First-principles data

SrMn4Sb12 in Im-3
functional: r2SCAN meta-GGA
magnitude of e²qQ/h at the Mn site: 2.82 MHz
highest Mn NQR frequency: 0.757 MHz
electric field gradient (EFG) Vzz at antimony nuclei: -19.9 ×10²¹ V/m²
EFG asymmetry parameter η at the Sb site: 0.38
magnitude of e²qQ/h at the Sb site: 262 MHz
highest Sb NQR frequency: 76.5 MHz

Mo2Ir3Zn in P4/mmm, tetragonal
functional: r2SCAN meta-GGA
magnitude of e²qQ/h at the Zn site: 0.560 MHz
highest Zn NQR frequency: 0.168 MHz

La2BiAs in P6_3/mmc, hexagonal
functional: r2SCAN+rVV10
magnitude of e²qQ/h at the Bi site: 5.26 MHz
highest Bi NQR frequency: 0.877 MHz
electric field gradient (EFG) Vzz at arsenic nuclei: -0.23 ×10²¹ V/m²
EFG asymmetry parameter η at the As site: 0.00
magnitude of e²qQ/h at the As site: 1.72 MHz
highest As NQR frequency: 0.859 MHz

CuZnIrO4 in Imma, orthorhombic
functional: r2SCAN+U
magnitude of e²qQ/h at the Zn site: 3.81 MHz
highest Zn NQR frequency: 1.13 MHz

BaPt2ZnAl in I-4m2, tetragonal
functional: r2SCAN meta-GGA
magnitude of e²qQ/h at the Zn site: 6.25 MHz
highest Zn NQR frequency: 1.88 MHz
electric field gradient (EFG) Vzz at aluminum nuclei: -0.63 ×10²¹ V/m²
EFG asymmetry parameter η at the Al site: 0.00
magnitude of e²qQ/h at the Al site: 2.24 MHz
highest Al NQR frequency: 0.671 MHz

CsSmS2 in R-3m, rhombohedral
functional: r2SCAN+rVV10
magnitude of e²qQ/h at the S site: 0.152 MHz
highest S NQR frequency: 0.076 MHz

K2Ca(TeO3)2 in R-3m
functional: r2SCAN meta-GGA
magnitude of e²qQ/h at the Ca site: 1.74 MHz
highest Ca NQR frequency: 0.373 MHz
electric field gradient (EFG) Vzz at tellurium nuclei: -38.5 ×10²¹ V/m²
EFG asymmetry parameter η at the Te site: 0.00
electric field gradient (EFG) Vzz at oxygen nuclei: 10.3 ×10²¹ V/m²
EFG asymmetry parameter η at the O site: 0.17

ZrCu in P2_1/m, monoclinic
functional: r2SCAN meta-GGA
magnitude of e²qQ/h at the Cu site: 26.7 MHz
highest Cu NQR frequency: 13.4 MHz